Calculated properties

bare C54-TiSi2(001), reaction Hf(NMe2)4 → C8H23HfN4* + H* (by C-H scission; Hf(NMe2)4 = tetrakis(dimethylamido)hafnium) at a full inhibitor layer of acetylacetone (enol) (bound by Hacac → C5H7O2* + H*; 2.6 per nm²), 1.57 nm² cell / r2SCAN+rVV10 (remark: the slab has a lower form) / d(C–H) of the reacting pair at the TS: 1.91 Å / d(H–Ti) of the reacting pair at the TS: 1.92 Å / d(C–Si) of the reacting pair at the TS: 4.21 Å
La-doped wurtzite AlN with La on 8.33% of cation sites, confined to alternate (0001) planes, monodomain state, Al44La4N48 cell at its equilibrium lattice parameters / DFT-LDA (remark: not checked against measurements) / piezoelectric modulus e33: 1.43 C/m2 / piezoelectric modulus e31: -0.61 C/m2 / piezoelectric modulus e15: -0.54 C/m2 / substrate-clamped piezoelectric coefficient (e31,f): -1.06 C/m2
the aqueous conversion of [Ge(C2H3O2)(C2H4O2)(OH)3] (trigonal bipyramidal, singlet, ligand bound by 2 carboxyl O, protonated at carboxyl O) to [Ge(C2H3O2)2(OH)2] (octahedral, singlet, ligand bound by 4 carboxyl O), balanced by liquid water; ligand, in any protonation state: acetate / r2SCAN-D4/SMD//B3LYP-D4 with no outer waters (remark: not checked against measurements) / ΔG°(25 °C): 8.7 kJ mol⁻¹
homogeneous gas reaction in which ScBr3 and AlH3 swap ligands to yield ScHBr2 and AlH2Br / PBE0-D3(BJ)//ωB97X-D3(BJ) (remark: not checked against measurements) / enthalpy of reaction at 298 K: 61.2 kJ mol⁻¹
trigonal Te (space group P3121), F substitutional (F_Te) / r2SCAN+rVV10 / dNN(F–Te) at q = +1: 2.00 Å / Δr(F) from the lattice site, q = +1: 1.11 Å / dNN(F–Te) at q = 0: 2.00 Å / Δr(F) from the lattice site, q = 0: 1.08 Å / dNN(F–Te) at q = -1: 2.00 Å / Δr(F) from the lattice site, q = -1: 1.13 Å
oxygen vacancy in W(110)/a-HfO2/W(110) stack, within the amorphous HfO2 layer, d = 9.6 Å from the electrode's outermost plane, interface 1, 2 Hf neighbours, 8.8×10¹³ cm^-2 / r2SCAN meta-GGA (remark: one site in one model; only metastable here; not checked against measurements) / defect formation energy at the electrode Fermi level, referenced to O2 molecules: 6.61 eV / gettering energy of this site's O into interior interstitial sites of the electrode (negative = favorable): 6.79 eV / ΔE for O transfer from this site to the nearest interface (negative = exothermic): 2.11 eV
dissociation of adsorbed TiNCl2 into adsorbed TiNCl and Cl on the N/Ti-terminated TiN(100) surface / harmonic transition-state theory on rev-vdW-DF2 (remark: this method missed its lab check on barriers) / log10(kf/s⁻¹) at 200 °C: -2.8 / log10(kf/s⁻¹) at 300 °C: -0.1 / log10(kf/s⁻¹) at 400 °C: 1.9 / log10 of the reverse reaction rate per site in s⁻¹ at unit coverages and 300 °C: 9.7
hydroxylated α-cristobalite SiO2(101) with 4.9 single silanols per nm², reaction O-HfBr3* + H2S → O-HfBr2(SH)* + HBr (co-reactant's ligand exchange; following O-H* + HfBr4 → O-HfBr3* + HBr; the grafted Hf is bonded to one O and one OH of the surface), lateral cell area of 1.63 nm² / r2SCAN+rVV10 / zero-point vibrational energy (ZPVE) correction to the barrier height, measured from the adsorbed state: -0.09 eV / change in the transition-state energy on including ZPE, versus separated reactants: 0.00 eV / ZPE(adsorbed state before reaction) − ZPE(separated reactants): 0.09 eV / ZPE contribution to the overall reaction energy, with reactants and products both at infinite separation: -0.02 eV